Simulation summary

Calculations on ceria (CeO₂) (No. 225) ((111) plane strained biaxially by +1.5%) with LAK yield an energy relative to the unstrained cell of 3.380 meV/atom and a mean in-plane stress, positive in tension of 2.870 GPa.

With LDA, we obtain for ZrMo3S4Se2Te2 (P1) (remark: doubtful: it includes the strain energy of another functional's geometry) an energy of mixing from Mo2S2SeTe and Zr2S2SeTe in the Cm structure of 47.90 meV/atom.

Calculations on CsIO3 (Pmn21) with G0W0+BSE yield a reflectance at 589 nm of 10.55 % and a refractive index at 589 nm of 1.962.

Calculations on ordered W₀.₂₅Mo₀.₇₅N (No. 156) with PBEsol (remark: doubtful) yield a phonon-limited resistivity at 300 K of 70 μΩ cm.

Calculations on ordered Ge₀.₂₅Sn₀.₆₂₅Si₀.₁₂₅ (No. 35) ((001) plane strained biaxially by +3%) with HSE06 yield a volume of 33 Å³ per atom.

With HSE06, we obtain for B2 CoTi (No. 221) ([001]–[110] shear strain: +6.75%) a calculated band gap of 0.0 eV. When unstrained CoTi (Pm-3m) is measured, the band gap is 0 eV (a metal, no gap).

Calculations on As₂Li₂MgZn (No. 115) with PBEsol yield an elastic Debye temperature of 306.5 K.

With MACE-MPA-0 (machine-learned potential), we obtain for Ir3Ga2Al (P4/mmm) an elastic constant C44 of 91.67 GPa, a Poisson's ratio (Hill average) of 0.377, a longitudinal speed of sound in a polycrystal of 4.816 km/s, a transverse speed of sound in a polycrystal of 2.139 km/s and an elastic Debye temperature of 298.1 K.